1. InAl3P4 (P-43m), interstitial Fe, an ordered alloy: DD-RSH-CAM shortest Fe–P separation, defect charge +2 2.38 Å, shortest Fe–P separation, defect charge +1 2.32 Å, shortest Fe–P separation, defect charge 0 2.35 Å